formula  system  method  remark  result
acetylacetonate release Ir(C2H4)(acac)* → Ir(C2H4)* + acac* on iridium (111)  acac: acetylacetonate  RPBE//rev-vdW-DF2  no saddle, and the path may rise further  activation energy along the proposed path, from the adsorbed reactant 0.09 eV
reaction Mo(N(CH3)2)4* → Mo(N(CH3)2)3* + N(CH3)2* on Mo(321)  -  rev-vdW-DF2  this method missed its lab check; no saddle, as the path falls straight to the products  activation energy along the proposed path, from the adsorbed reactant 0.08 eV; maximum energy along the proposed reaction path, relative to the gas-phase reactant -4.23 eV
loss of one I atom from adsorbed Al(CH3)2I to the surface, forming Al(CH3)2* and I*, on Al-terminated Al3Ti(110)  -  optB88-vdW//rev-vdW-DF2  the same calculation in rev-vdW-DF2 missed its lab check; an adsorbate has partly split; no saddle, as the path falls straight to the products; further bonds break past the saddle; the top lies below the separated reactants or products  activation energy along the proposed path, from the adsorbed reactant -0.02 eV
reaction Ru(CH3C(O)CHC(CH2)O)(acac)(CO)2* → Ru(acac)(CO)2* + CH3C(O)CHC(CH2)O* on Ru(0001) precovered with 15.7 Si per nm²  1.59 nm² cell, acac: acetylacetonate  RPBE//rev-vdW-DF2  an adsorbed state may be short-lived; the search may have missed a lower arrangement of the layer; the barrier may be far too high, as the top wasn't joined to the reactant; no saddle, as the path falls straight to the products; further bonds break past the saddle  activation energy along the proposed path, from the adsorbed reactant 0.93 eV
Ta(CH3O)5(ads) → Ta(CH3O)4(ads) + CH3O(ads) on Al3Ta(110) with Al termination  -  r2SCAN+rVV10//rev-vdW-DF2  the same calculation in rev-vdW-DF2 missed its lab check; no saddle, as the path falls straight to the products  activation energy along the proposed path, from the adsorbed reactant 0.47 eV; maximum energy along the proposed reaction path, relative to the gas-phase reactant -3.32 eV
AlH(CH3)Cl(ads) → AlHCl(ads) + CH3(ads) on mixed-terminated (Al/Co) CoAl(110)  -  RPBE//rev-vdW-DF2  no saddle, as the path falls straight to the products  activation energy along the proposed path, from the adsorbed reactant 0.36 eV; maximum energy along the proposed reaction path, relative to the gas-phase reactant -1.60 eV
the reaction WOF3* → WOF2* + F* on Si-terminated tetragonal WSi2(112)  -  rev-vdW-DF2  this method missed its lab check; no saddle, as the path falls straight to the products; the top lies below the separated reactants or products  activation energy along the proposed path, from the adsorbed reactant -0.08 eV
Ti(HI)NI3(ads) → TiNI3(ads) + HI(ads) on mixed-terminated (N/Ti) TiN(100)  -  RPBE//rev-vdW-DF2  no saddle was found on the path; the top lies below the separated reactants or products  activation energy along the proposed path, from the adsorbed reactant -0.09 eV
SiH2OH* → SiHOH* + H* on the Si-terminated (10-11) surface of hexagonal MoSi2  -  r2SCAN+rVV10//rev-vdW-DF2  the same calculation in rev-vdW-DF2 missed its lab check; the surface itself rearranges; no saddle was found on the path  activation energy along the proposed path, from the adsorbed reactant 0.25 eV
reaction Cu(Me-amd)* → Cu* + Me-amd* on Al-terminated θ-CuAl2(001)  Me-amd: N,N'-dimethylacetamidinate  optB88-vdW//rev-vdW-DF2  the same calculation in rev-vdW-DF2 missed its lab check; no saddle, as the path falls straight to the products  activation energy along the proposed path, from the adsorbed reactant 0.31 eV; maximum energy along the proposed reaction path, relative to the gas-phase reactant -4.18 eV
RuH(PF3)4* → RuH(PF3)3* + PF3* on Ru/Si-terminated RuSi(110) with the CsCl structure  -  rev-vdW-DF2  this method missed its lab check; no saddle was found on the path  activation energy along the proposed path, from the adsorbed reactant 0.21 eV
surface reaction SiI2CH3* → SiICH3* + I* on the Si-terminated PtSi(011) surface (axes b < a < c)  -  optB88-vdW//rev-vdW-DF2  the same calculation in rev-vdW-DF2 missed its lab check; no saddle, as the path falls straight to the products  activation energy along the proposed path, from the adsorbed reactant 0.24 eV
elementary step Mo(NH3)F* → Mo(NH2)(HF)* on β-Mo2N(001) with Mo/N termination  -  optB88-vdW//rev-vdW-DF2  the same calculation in rev-vdW-DF2 missed its lab check; probably too high; no saddle, and the path may rise further  activation energy along the proposed path, from the adsorbed reactant 1.79 eV
reaction RhO(hfac)* → Rh(hfac)* + O* on Rh(211)  hfac: hexafluoroacetylacetonate  r2SCAN+rVV10//rev-vdW-DF2  the same calculation in rev-vdW-DF2 missed its lab check; the barrier may be far too high, as the path may not begin at the reactant's lowest pose; no saddle was found on the path; the slab's lower magnetic state isn't used  activation energy along the proposed path, from the adsorbed reactant 0.73 eV
reaction Zn(N(CH3)2)(C2H5)* → Zn(C2H5)* + N(CH3)2* on W(110)  -  RPBE//rev-vdW-DF2  no saddle, as the path falls straight to the products; the top lies below the separated reactants or products  activation energy along the proposed path, from the adsorbed reactant -0.17 eV; maximum energy along the proposed reaction path, relative to the gas-phase reactant -1.58 eV
the reaction AlCpI* → Al(Cp)* + I* on Al/Ni-terminated NiAl(110)  -  r2SCAN+rVV10//rev-vdW-DF2  the same calculation in rev-vdW-DF2 missed its lab check; no saddle was found on the path  activation energy along the proposed path, from the adsorbed reactant 0.00 eV